[r2SCAN with HSE06 band edges] antiferrodistortive strontium titanium oxide, Ti_{Sr} (remark: further charges may be stable; By its imaginary polar vibration the perfect crystal would distort at 0 K, and these numbers are for the undistorted form): luminescence band width at room temperature for capture of a hole by the defect with charge +1 = 0.59 eV